α-aluminum(III) oxide (R-3c), phosphorus interstitial / DD-RSH-CAM (remark: a lower state may be missing; the guest may have taken a host atom's site; the host's gap may be too wide; this method missed its lab check) / transition level (3-/-) above E<sub>v</sub>: 7.38 eV / transition level (3-/-) below E<sub>c</sub>: 2.61 eV
wurtzite gallium mononitride (P6<sub>3</sub>mc), beryllium-boron pair (Be<sub>Ga</sub>–B<sub>Ga</sub>), M<sub>tot</sub> = 1 μ_B at q = 0, M<sub>tot</sub> = 0 μ_B at q = -1 / DD-r2SCAN (remark: the pair isn't bound at some charges) / acceptor level (-/0) above E<sub>v</sub>: 1.26 eV / acceptor level (-/0) below E<sub>c</sub>: 2.43 eV
InGaZnO4 (P2/m), vacancy of In next to interstitial H, with its cations ordered, on the In site with 6 O neighbours at a mean 2.19 Å, net spin 2 μB at charge +2 and 1 μB at charge +1 / r2SCAN (remark: the same atoms are lower as another defect; one charge would lose its carrier to a band; this method missed its lab check) / double donor level (+/2+) above E<sub>v</sub>: -0.12 eV / double donor level (+/2+) below E<sub>c</sub>: 1.91 eV
HfO2 (Pca21), Sc on Hf's site, net spin 1 μB at charge 0 and 0 μB at charge -1 / r2SCAN (remark: the same atoms are lower as another defect; this method missed its lab check) / acceptor level (-/0) above E<sub>v</sub>: 0.09 eV / acceptor level (-/0) below E<sub>c</sub>: 4.85 eV
Mg3CdTe4 (P-43m), interstitial B, an ordered alloy / DD-RSH-CAM (remark: a lower state may be missing; spin-orbit coupling matters here, and is left out; a charge may not be stable; this method missed its lab check) / double acceptor level (2-/-) above E<sub>v</sub>: 3.23 eV / double acceptor level (2-/-) below E<sub>c</sub>: 0.12 eV
diamond cubic Si (Fd-3m), As on Si's site next to Pt on Si's site, in its lowest form at each charge / DD-r2SCAN (remark: the spin is unsure) / acceptor level (-/0) above E<sub>v</sub>: 1.02 eV / rate of change with pressure of E<sub>T</sub> − E<sub>V</sub> for the (0/-1) level: 0 meV/GPa / pressure coefficient of the (0/-1) transition level relative to the conduction band, as depth below the CBM: -17 meV/GPa
interstitial rhodium impurity in amorphous hydrogenated silicon-rich nitride (SiN:H, 13% H), energetically preferred site of each cell, arithmetic mean over cells / PBEsol on r2SCAN geometries (remark: not checked against measurements; the glass is a bond-switching model; a charge between them is left out, as it didn't stay on the guest; inside a band) / transition level (+/3+) above E<sub>v</sub>: -0.43 eV
zinc-blende GaAs (F-43m), S on As's site next to interstitial H, in its lowest form at each charge / r2SCAN (remark: the pair may not be bound) / transition level (0/2+) above E<sub>v</sub>: 0.11 eV / rate of change with pressure of E<sub>T</sub> − E<sub>V</sub> for the (+2/0) level: -30 meV/GPa / pressure coefficient of the (+2/0) transition level relative to the conduction band, as depth below the CBM: 141 meV/GPa
baddeleyite (zirconium(IV) oxide), silver-on-zirconium substitution, total magnetization (μB): 1 for q = +2, 0 for q = +1, metastable minimum for q = +1 / HSE06 (remark: the same atoms are lower as another defect; the host itself traps this carrier about as well) / double donor level (+/2+) above E<sub>v</sub>: 0.35 eV / double donor level (+/2+) below E<sub>c</sub>: 4.94 eV
indium atom replacing selenium in a free-standing 1T-PtSe<sub>2</sub> monolayer / dielectric-dependent range-separated hybrid r2SCAN (remark: an unsure charge correction; such values missed their lab check) / double acceptor level (2-/-) above E<sub>v</sub>: 2.65 eV / double acceptor level (2-/-) below E<sub>c</sub>: -0.17 eV / ε(-1/-2) vs. vacuum: -3.79 eV
zinc-blende AlAs (F-43m), O on As's site, net spin 1 μB at charge 0 and 0 μB at charge -1 / r2SCAN (remark: this method missed its lab check) / acceptor level (-/0) above E<sub>v</sub>: 1.26 eV / acceptor level (-/0) below E<sub>c</sub>: 0.55 eV
Ni adatom defect in free-standing monolayer GaTe / r2SCAN+rVV10+SOC (remark: the same atoms are lower as another defect; such values missed their lab check) / donor level (0/+) above E<sub>v</sub>: 0.02 eV / donor level (0/+) below E<sub>c</sub>: 1.70 eV / ε(+1/0) vs. vacuum: -5.39 eV / acceptor level (-/0) above E<sub>v</sub>: 1.88 eV / acceptor level (-/0) below E<sub>c</sub>: -0.17 eV / ε(0/-1) vs. vacuum: -3.53 eV
argutite (germanium(IV) oxide), scandium-on-germanium substitution / DD-RSH-CAM (remark: less sure for a partly filled d or f shell; a charge may not be stable; the host's gap may be too wide; this method missed its lab check) / donor level (0/+) above E<sub>v</sub>: 1.20 eV / donor level (0/+) below E<sub>c</sub>: 4.00 eV / acceptor level (-/0) above E<sub>v</sub>: 1.42 eV / acceptor level (-/0) below E<sub>c</sub>: 3.77 eV
wurtzite aluminium nitride (P6<sub>3</sub>mc), iridium-on-aluminum substitution, total magnetization (μB): 2 for q = -2, 1 for q = -3, metastable minimum for q = -3 / HSE06 / triple acceptor level (3-/2-) above E<sub>v</sub>: 5.11 eV / triple acceptor level (3-/2-) below E<sub>c</sub>: 0.49 eV
zinc-blende ZnSe (F-43m), Pb on Zn's site / r2SCAN with HSE06 band edges (remark: spin-orbit coupling matters here, and is left out; the host's gap may be too narrow) / double donor level (+/2+) above E<sub>v</sub>: 0.36 eV / double donor level (+/2+) below E<sub>c</sub>: 2.06 eV / donor level (0/+) above E<sub>v</sub>: 0.96 eV / donor level (0/+) below E<sub>c</sub>: 1.46 eV
Ni_i in a-SiCN:H ([H] = 39 at.%), energetically preferred site of each cell, arithmetic mean over cells / PBEsol on r2SCAN geometries (remark: not checked against measurements; the glass is a bond-switching model; this method may prefer other sites) / double donor level (+/2+) above E<sub>v</sub>: 0.00 eV
Zn2SnO4 (P4122), Pt on Sn's site / HSE06 (remark: spin-orbit coupling matters here, and is left out; less sure for a partly filled d or f shell; the carriers may be the host's own; a charge may not be stable; the host's gap may be too narrow) / donor level (0/+) above E<sub>v</sub>: 0.63 eV / donor level (0/+) below E<sub>c</sub>: 2.68 eV
P_Cl point defect in suspended monolayer BiOCl / dielectric-dependent range-separated hybrid r2SCAN (remark: such values missed their lab check) / transition level (2-/2+) above E<sub>v</sub>: 3.10 eV / transition level (2-/2+) below E<sub>c</sub>: 1.83 eV / ε(+2/-2) vs. vacuum: -5.71 eV
luzonite Ga3AlAs4 (P-43m), Na on Ga's site, an ordered alloy / DD-RSH-CAM / acceptor level (-/0) above E<sub>v</sub>: 0.40 eV / acceptor level (-/0) below E<sub>c</sub>: 1.49 eV / double acceptor level (2-/-) above E<sub>v</sub>: 0.72 eV / double acceptor level (2-/-) below E<sub>c</sub>: 1.17 eV
InAl3P4 (P-43m), Ta on Al's site, an ordered alloy / r2SCAN with HSE06 band edges (remark: spin-orbit coupling matters here, and is left out; less sure for a partly filled d or f shell; the host's gap may be too narrow) / double donor level (+/2+) above E<sub>v</sub>: 0.70 eV / double donor level (+/2+) below E<sub>c</sub>: 1.70 eV / donor level (0/+) above E<sub>v</sub>: 1.37 eV / donor level (0/+) below E<sub>c</sub>: 1.03 eV
sinoite (disilicon dinitride oxide), silver-on-silicon substitution / HSE06 (remark: less sure for a partly filled d or f shell; a charge may not be stable; an unsure finite-size correction; the carriers may be the host's own; the host's gap may be too narrow) / transition level (5-/3-) above E<sub>v</sub>: 6.59 eV / transition level (5-/3-) below E<sub>c</sub>: 0.01 eV
4H-carborundum (P6<sub>3</sub>mc), scandium-gallium pair (Sc<sub>Si</sub>–Ga<sub>Si</sub>), lowest formation energy configuration for each q / DD-r2SCAN (remark: the spin is unsure; not checked against measurements) / acceptor level (-/0) above E<sub>v</sub>: 0.52 eV / rate of change with pressure of E<sub>T</sub> − E<sub>V</sub> for the (0/-1) level: 3 meV/GPa / pressure coefficient of the (0/-1) transition level relative to the conduction band, as depth below the CBM: 0 meV/GPa
Mn adatom defect in free-standing monolayer MoS<sub>2</sub> (2H phase) / HSE06 (remark: such values missed their lab check) / double donor level (+/2+) above E<sub>v</sub>: -0.18 eV / double donor level (+/2+) below E<sub>c</sub>: 2.41 eV / ε(+2/+1) vs. vacuum: -6.56 eV / donor level (0/+) above E<sub>v</sub>: 1.65 eV / donor level (0/+) below E<sub>c</sub>: 0.57 eV / ε(+1/0) vs. vacuum: -4.72 eV
diamond-cubic germanium (Fd-3m), tin-nitrogen pair (Sn<sub>Ge</sub>–N<sub>Ge</sub>), lowest formation energy configuration for each q / HSE06 / donor level (0/+) above E<sub>v</sub>: 0.28 eV / rate of change with pressure of E<sub>T</sub> − E<sub>V</sub> for the (+1/0) level: 13 meV/GPa / pressure coefficient of the (+1/0) transition level relative to the conduction band, as depth below the CBM: 38 meV/GPa
ordered In<sub>0.125</sub>Al<sub>0.875</sub>N (Cm), vanadium-on-indium substitution, ordered alloy / HSE06 (remark: less sure for a partly filled d or f shell; the host's gap may be too narrow; this method missed its lab check) / double donor level (+/2+) above E<sub>v</sub>: 1.32 eV / double donor level (+/2+) below E<sub>c</sub>: 3.22 eV / donor level (0/+) above E<sub>v</sub>: 2.31 eV / donor level (0/+) below E<sub>c</sub>: 2.23 eV
substitutional CO on the S site in freestanding single-layer 1T-HfS<sub>2</sub> / dielectric-dependent range-separated hybrid r2SCAN (remark: the same atoms are lower as another defect; a charge is only barely stable; such values missed their lab check) / acceptor level (-/0) above E<sub>v</sub>: 2.00 eV / acceptor level (-/0) below E<sub>c</sub>: 1.06 eV / ε(0/-1) vs. vacuum: -5.50 eV
Nb interstitial in a-Si<sub>3</sub>N<sub>4</sub>, energetically preferred site of each cell, arithmetic mean over cells / r2SCAN (remark: not checked against measurements; a learned potential made the glass; the guest binds to a flaw of the glass in some cells; inside a band) / transition level (3+/4+) above E<sub>v</sub>: -0.17 eV
calcium difluoride (Fm-3m), yttrium-on-calcium substitution, total magnetization (μB): 1 for q = 0, 0 for q = -1, metastable minimum for q = -1 / r2SCAN (remark: one charge is never the lowest (negative U); one charge would lose its carrier to a band; this method missed its lab check) / acceptor level (-/0) above E<sub>v</sub>: 8.36 eV / acceptor level (-/0) below E<sub>c</sub>: -0.33 eV
rhombohedral indium(II) selenide, nickel interstitial / r2SCAN+rVV10 with HSE06 band edges (remark: a lower state may be missing; less sure for a partly filled d or f shell) / donor level (0/+) above E<sub>v</sub>: 0.34 eV / donor level (0/+) below E<sub>c</sub>: 0.81 eV
ordered AlSb<sub>0.125</sub>As<sub>0.875</sub> (F-43m), boron-on-antimony substitution, ordered alloy / DD-RSH-CAM (remark: may be too deep) / acceptor level (-/0) above E<sub>v</sub>: 0.23 eV / acceptor level (-/0) below E<sub>c</sub>: 1.55 eV / double acceptor level (2-/-) above E<sub>v</sub>: 0.70 eV / double acceptor level (2-/-) below E<sub>c</sub>: 1.09 eV
BiSbTe<sub>3</sub> (P2/m), hafnium-on-antimony substitution, ordered alloy / DD-RSH-CAM + a hydrogenic model with r2SCAN's band mass (remark: an unsure finite-size correction; spin-orbit coupling matters here, and is left out; less sure for a partly filled d or f shell; this method missed its lab check) / donor level (0/+) above E<sub>v</sub>: 0.47 eV / donor level (0/+) below E<sub>c</sub>: 0.00 eV
galena (PbS) (Fm-3m), interstitial K / DD-RSH-CAM + a hydrogenic model with r2SCAN's band mass (remark: a lower state may be missing; spin-orbit coupling matters here, and is left out; this method missed its lab check) / donor level (0/+) above E<sub>v</sub>: 0.59 eV / donor level (0/+) below E<sub>c</sub>: 0.00 eV